Simulation summary

Formula  Space group  Case  Method  Remark  Result
zinc-blende AlAs  F-43m  C on As's site next to Te on As's site, charge 0, Cs symmetry, local vibrational mode: the 3rd highest of 13 found about its light atoms, mainly a stretch of Al-C  DFT (r2SCAN)  further local modes may be missing  kinetic energy distribution (KED) fraction for the C atom in the defect 0.82; mode kinetic energy fraction on Al at 2.03 Å from the defect's C 0.12; displacement angle θ relative to ⟨111⟩ (defect C) 1 deg
2H-tungsten diselenide  -  complex of a Cl-on-Se substitution and an O-on-Se substitution, 2H polytype, at the measured lattice, charge 0, Cs symmetry, local vibrational mode: the highest of 4, mainly a stretch of W-O  DFT (r2SCAN)  -  kinetic energy distribution (KED) fraction for the O atom in the defect 0.95; fraction of the mode's kinetic energy on a W atom 2.03 Å from the defect's O atom 0.04; angle between the c axis and the displacement of the defect O atom 73 deg